{"formula": "cobalt rhodite (CoRh₂O₄)", "sg": "Pnma, No. 62", "xc": "r²SCAN, with a whole hole", "X-ray absorption cross section at the first maximum of the oxygen K edge in the full-core-hole approximation [Mb]": 1.209, "energy of the first absorption maximum at the oxygen K edge in the full-core-hole (FCH) approximation [eV]": 531.4, "first-inflection energy of the oxygen K absorption edge with a full 1s core hole [eV]": 530.3, "position of the most intense feature in the oxygen K-edge spectrum calculated with a full 1s hole [eV]": 531.4}
{"formula": "Mn₃Fe₄Co₈Ni", "sg": "Pm3̄m, No. 221", "xc": "DFT (r2SCAN)", "E_f [eV atom⁻¹]": -0.17}
{"formula": "HfNbBi2", "sg": "P4mm", "xc": "r²SCAN+D4", "bulk modulus B_0 [GPa]": 45}
{"formula": "Cu₂OF₂", "sg": "Fddd, No. 70", "xc": "hybrid DFT (HSE06)", "cell volume per atom [Å3/atom]": 15.6}
{"formula": "BiCuO₂", "sg": "P2₁/m, No. 11", "xc": "r²SCAN+U", "magnetic moment [μ_B/atom]": 0.00}
{"formula": "PaTe₅", "sg": "Cmcm, No. 63", "xc": "rev-vdW-DF2", "magnetic moment [μ_B/atom]": 0.00}
{"formula": "LuVIr2Sb2", "sg": "I-42d", "xc": "hybrid DFT (HSE06)", "E_f [eV atom⁻¹]": -0.85}
{"formula": "Bi₃Rh₃O₁₁", "sg": "P3̄m1, No. 164", "xc": "r²SCAN, with independent particles", "extinction coefficient k of the film at 248 nm": 1.93, "index of refraction of the film at 248 nm": 2.66}
{"formula": "NaF₂", "sg": "I4/mmm, No. 139", "xc": "DFT (r2SCAN)", "remark": "the magnetic order is undecided", "largest local moment [Bohr magnetons]": 0.49, "saturation magnetic polarisation J_s [T]": 0.32, "E(lowest non-FM order) − E(FM) [meV per magnetic atom]": 1}
{"formula": "TiV₅C₆", "sg": "C2/m, No. 12", "xc": "DFT (r2SCAN)", "E_f [eV atom⁻¹]": -0.61}
{"formula": "Hf7Ti2O9", "sg": "P-62m", "xc": "r²SCAN+U", "shear modulus [GPa]": 138, "Young's modulus [GPa]": 343}
{"formula": "Nb₄MoBe₂Si", "sg": "I4/mcm, No. 140", "xc": "phonons alone in PBEsol, at 300 K", "electron MFP at 300 K [nm]": 3.4}